DFT results

HSE06 gives the (010) surface of Cu2CdGeSeTe3 [Cm] (8.5 Å film) a specific surface energy of 0.4 J m-2.

vdW-DF2 predicts that the (110) surface of La4Ir2Rh [C2/m] (12.2 Å film) (remark: doubtful: it includes the strain energy of another functional's geometry) has a specific surface energy of 1.1 J m-2.

HSE06 predicts that a (11-20)-oriented surface of Ag6Cu [R-3m, #166] (4.3 Å thick film) (remark: doubtful: it includes the strain energy of another functional's geometry) has a specific surface energy of 1.0 J m-2.

HSE06 predicts that a (100)-oriented surface of Zr4CoNi [I422, #97] (6.3 Å thick film) (remark: doubtful: it includes the strain energy of another functional's geometry) has a specific surface energy of 1.9 J m-2.

PET-MAD-S 1.6 (machine-learned potential) predicts that the (11-20) surface of Ca2SF2 [P-3m1] (9.7 Å film) has a specific surface energy of 0.8 J m-2.

HSEsol predicts that a (100)-oriented surface of Au3Al2 [Pnma, #62] (17.9 Å thick film) (remark: doubtful: it includes the strain energy of another functional's geometry) has a specific surface energy of 1.5 J m-2.

r²SCAN predicts that a (100)-oriented surface of Na5H4F [C2/m, #12] (9.7 Å thick film) has a specific surface energy of 0.8 J m-2.

MACE-MPA-0 (machine-learned potential) gives the (010) surface of Cu2V2O7 [Fdd2] (10.2 Å film) (remark: not the ground state) a specific surface energy of 0.2 J m-2.

PBEsol gives a (10-10)-oriented surface of Mg4Pt2PdAu [R-3m, #166] (6.5 Å thick film) a specific surface energy of 1.4 J m-2.

HISS predicts that a (010)-oriented surface of Ba2CN2I2 [C2/m, #12] (7.1 Å thick film) (remark: doubtful: it includes the strain energy of another functional's geometry) has a specific surface energy of 0.2 J m-2.

PET-OMAD-S (machine-learned potential) predicts that the (110) surface of Ti2WAl [Fm-3m] (11.1 Å film) has a specific surface energy of 2.2 J m-2.

PBEsol predicts that a (11-20)-oriented surface of Ba2PtCu [R3m, #160] (4.4 Å thick film) has a specific surface energy of 0.6 J m-2.

PBEsol predicts that a (100)-oriented surface of Mg2CdZn2S5 [I-4m2, #119] (5.9 Å thick film) has a specific surface energy of 0.6 J m-2.

PBEsol gives the (10-10) surface of HfMoSi [P-62m] (18.2 Å film) a specific surface energy of 2.6 J m-2.

r2SCAN+D4 predicts that a (110)-oriented surface of Cu2SiS3 [Cmc21, #36] (5.4 Å thick film) has a specific surface energy of 0.5 J m-2.

PBEsol predicts that a (001)-oriented surface of TiMnSb [P4/nmm, #129] (6.0 Å thick film) has a specific surface energy of 0.7 J m-2.

HSE03 gives a (10-10)-oriented surface of NiCuAl4 [P-3m1, #164] (9.8 Å thick film) (remark: doubtful: it includes the strain energy of another functional's geometry) a specific surface energy of 1.2 J m-2.

PBEsol predicts that a (11-20)-oriented surface of LaRuSbO6 [P312, #149] (7.9 Å thick film) has a specific surface energy of 1.2 J m-2.

HSE06 gives a (001)-oriented surface of Sc3MnC3 [Cmcm, #63] (9.3 Å thick film) (remark: doubtful: it includes the strain energy of another functional's geometry) a specific surface energy of 1.4 J m-2.

MACE-MPA-0 (machine-learned potential) gives a (110)-oriented surface of CrNi4 [I4/m, #87] (7.8 Å thick film) a specific surface energy of 3.0 J m-2.

HSE06 gives a (001)-oriented surface of Sr2NF [Fd-3m, #227] (13.2 Å thick film) a specific surface energy of 0.5 J m-2.

PET-OMAD-S (machine-learned potential) predicts that a (100)-oriented surface of Y2Pd2In [P4/mbm, #127] (15.3 Å thick film) has a specific surface energy of 1.3 J m-2.

BEEF-vdW predicts that a (10-10)-oriented surface of Ti3IrCo2 [P-3m1, #164] (7.3 Å thick film) (remark: doubtful: it includes the strain energy of another functional's geometry) has a specific surface energy of 2.2 J m-2.

PBEsol predicts that the (010) surface of Sc3GeTe2 [Fddd] (8.5 Å film) has a specific surface energy of 0.6 J m-2.